diamond-cubic Ge (Fd-3m), Hg on Ge's site, at the measured lattice, charge 0, spin 1, about C3v symmetry, nucleus: Ge with 4 Ge at 2.45 Å, 6.19 Å from the atom with the most spin, mean of 6 alike | HSE06 (remark: the ground state is unsure; probably depends on the cell's size; sensitive to the k-mesh; the isotropic part lacks core polarization) | ⁷³Ge principal hyperfine coupling constant of smallest magnitude: -0.64 MHz | ⁷³Ge A-tensor principal component (second largest in magnitude): -0.76 MHz | principal component of A(⁷³Ge) with the largest absolute value: -4.07 MHz
zincblende Si0.5Ge0.5 (F-43m), Zn atom occupying a Si lattice site, an ordered alloy, charge -1, spin 1/2, about Cs symmetry, nucleus: Ge with 4 Si at 2.40 to 2.41 Å, 3.89 Å from the atom with the most spin, mean of 2 alike | HSE06 (remark: probably depends on the cell's size; the isotropic part lacks core polarization) | ⁷³Ge principal hyperfine coupling constant of smallest magnitude: -2.06 MHz | ⁷³Ge A-tensor principal component (second largest in magnitude): -2.23 MHz | principal component of A(⁷³Ge) with the largest absolute value: -8.51 MHz
α-quartz germania (P3_121), defect pair of an Y atom occupying a Ge lattice site and a Si atom occupying a Ge lattice site, charge 0, spin 1/2, about C1 symmetry, nucleus: Ge with 4 O at 1.73 to 1.74 Å, 4.42 Å from the atom with the most spin | HSE06 (remark: a lower, rearranged state exists; the isotropic part lacks core polarization) | ⁷³Ge principal hyperfine coupling constant of smallest magnitude: 0.71 MHz | ⁷³Ge A-tensor principal component (second largest in magnitude): 0.76 MHz | principal component of A(⁷³Ge) with the largest absolute value: 0.78 MHz